Calculations on C on Sb's site in orthorhombic Sb2Se3 (space group Pnma) (on the 4c site with 5 Se neighbours at a mean 2.84 Å) with r²SCAN+rVV10 yield a distance between C and its nearest neighbor Se in the +1 charge state of 1.86 angstrom, a distance of the C atom from the lattice site, charge +1 of 1.35 angstrom, a distance between C and its nearest neighbor Se in the 0 charge state of 1.90 angstrom, a distance of the C atom from the lattice site, charge 0 of 1.20 angstrom, a distance between C and its nearest neighbor Se in the -1 charge state of 1.90 angstrom and a distance of the C atom from the lattice site, charge -1 of 0.93 angstrom.
With r²SCAN ΔSCF on r²SCAN+rVV10 geometries, we obtain for an O atom (in C4H9AlO; bonded to C and Al; accepting an H bond from O) of the adsorbed product of the step O-AlMe(OiPr)* + H → O-AlMe(OCMe2)* + H2 (earlier: AlMe2(OiPr) monomer binds at O-H and loses Me as CH4) on α-cristobalite SiO2(101) surface with 4.9 single silanol groups per nm² (surface concentration Γ = 0.61 nm⁻²) (remark: its lab check passed, but had no case like this; the product may have lower forms) an O 1s core ionization energy (relative to the vacuum level of the surface with no adsorbate, calibrated using one experimental peak) of 537.07 eV, a ΔEB(O 1s) relative to the substrate line of -0.91 eV, an O 1s CLS in the initial-state approximation, relative to the substrate peak of -0.70 eV and a final-state component of the O 1s CLS (referenced to the substrate line) of -0.21 eV.
Calculations on an O atom (neighbours In at 2.08 Å (which has 5 O), In at 2.10 Å (5 O), In at 2.13 Å (6 O); 2.52 Å from the defect) at an O vacancy holding one H (charge +1; as H on metal; the missing O was bonded to 3 In and 1 Zn; nearest metals In at 2.0 Å, In at 2.2 Å, Zn at 2.3 Å, In at 2.4 Å and Zn at 3.2 Å) in a-In–Ga–Zn–O with cation ratio In:Ga:Zn = 4:1:1 with LAK ΔSCF on r²SCAN geometries (remark: not checked against measurements; a learned potential made the glass; without the cell's charged background, about 0.2 eV higher per unit of positive charge) yield an O 1s XPS binding energy shift vs. the mean over O atoms in the defect-free film of 0.37 eV.
Calculations on the gas-phase dissociative electron attachment e⁻ + RuH(PF3) → Ru(PF3) + H⁻ with r²SCAN-D4//ωB97X-D3(BJ) (remark: not checked against measurements) yield a 0 K thermochemical threshold energy of 2.18 eV.
With HSE06, we obtain for an As_Hf center in monoclinic HfO2 (space group P21/c, no. 14) (energetically preferred configuration in each charge state) (remark: not checked against measurements) a relaxation volume in charge state +1 with the Fermi level at the valence band maximum of -4.1 Å^3, a V_rel (q = +1, EF = CBM) of -4.1 Å^3, a sensitivity of the defect formation energy to biaxial tensile strain in the (001) plane, charge state +1, electron chemical potential at the VBM of 250 meV/% and a strain coefficient of the formation energy for uniaxial stress along [100], tension positive, charge state q = +1, EF = VBM of 75 meV/%.
With ωB97X-D3(BJ), we obtain for gaseous SnCl4(PH3)⁺ (doublet, in loosely held pieces, cation of: tetrachloro(phosphine)tin) (remark: DFT may falsely share the charge between the ion's pieces) a shortest tin–chlorine distance of 2.244 angstrom and a R_Sn–P of 3.841 angstrom.
With r²SCAN ΔSCF, we obtain for an In atom (neighbours O at 2.07, 2.07, 2.11 and 2.20 Å; nearest metal Ga at 3.21 Å; 2.62 Å from the defect) at an O vacancy (charge +2; the missing O was bonded to 3 In; nearest metals In at 2.4 Å, In at 2.6 Å, In at 2.9 Å, Zn at 3.1 Å and In at 4.0 Å) in amorphous InGaZnO4 of low density (4.75 g/cm³) (remark: not checked against measurements; a learned potential made the glass; without the cell's charged background, about 0.2 eV higher per unit of positive charge) an In 3d XPS binding energy shift vs. the mean over In atoms in the defect-free film of 0.73 eV.
Calculations on wurtzite-type Al0.67Sc0.33N with zinc substituted on 2.08% and titanium on 2.08% of the cation sites (0 GPa, Al30Sc16TiZnN48 quasirandom supercell, single configuration, one polar domain) with LDA (remark: the same calculation in r2SCAN+rVV10 missed its lab check) yield a piezoelectric modulus d33 of 38.7 pm/V, a piezoelectric modulus d31 of -13.5 pm/V, a piezoelectric modulus d15 of -2.5 pm/V and an effective piezoelectric coefficient d33,f of a clamped film along c of 17.15 pm/V.
Calculations on individual Ag atom on a free-standing 1H-WSe2 membrane with a defect cut from its upper face by removing one W and three Se atoms bonded to it with r²SCAN+rVV10 (remark: this method missed its lab check) yield an E_bind at the most favourable binding site, free-atom reference, positive when bound of 2.70 eV, a ΔETS for atom permeation, referenced to the gas-phase atom of -2.46 eV, an adsorption energy at the most stable site relative to bulk Ag, negative if more stable than the bulk of 0.46 eV, a transition-state energy of through-layer migration, bulk silver as reference of 0.71 eV, an energy at the most stable site relative to an adatom on the pristine sheet of -1.99 eV and an energy of the penetration transition state referenced to the adatom on the pristine sheet of -1.75 eV.
Calculations on the gas-phase dissociative electron attachment e⁻ + BMe2(NEtMe) → BMe2⁻ + NEtMe with ωB97M-V//ωB97X-D3(BJ) (remark: not checked against measurements) yield a 0 K thermochemical threshold energy of 5.23 eV.
With HSE06 (partly with r²SCAN force constants) + T-matrix and Boltzmann transport, we obtain for the Ga vacancy in corundum-type Ga2O3 (defects of charge -3 at 1×10²⁰ cm⁻³, no scattering by free electrons or holes, mean over crystal directions) (remark: the same calculation in r2SCAN missed its lab check on dopants that give free carriers; the defect's scattering is probably a little low; the change in the bonds probably reaches beyond the atoms calculated; a lower structure may have been missed; this charge state may not be the stable one) a κph at room temperature for a 20 nm phonon-boundary scattering length of 4.84 W/m-K, a κph at room temperature for a 100 nm phonon-boundary scattering length of 6.94 W/m-K and a κph at room temperature for a 1000 nm phonon-boundary scattering length of 9.86 W/m-K.
Calculations on the band of the antisymmetric Al-O stretch of OH bonded to two Al (mixed with the skeletal bend at Al bonded to six O; bend of OH bonded to two Al; one mode per cell) at the reacting site after the step O-H* + O-HfCl3* → (O)2HfCl2* + HCl (earlier: HfCl4 binds at O-H and loses Cl as HCl) on hydroxylated α-Al2O3(0001) with a bridging OH density of 15.3 nm⁻² (computational cell 1.4 nm² in area) with PBEsol (remark: such values missed their lab check in r2SCAN+rVV10; the product may have lower forms; less sure, as it couples to atoms that were held) yield a band position (harmonic approximation) of 600 cm^-1.